DFT (PBEsol) run on triclinic Pd₈Ni₃Pt (P1) (remark: doubtful: the cell and its end members may not have kept one structure) finished: energy of mixing from Pd2Ni and Pd2Pt in the C2/m structure = 15.58 meV/atom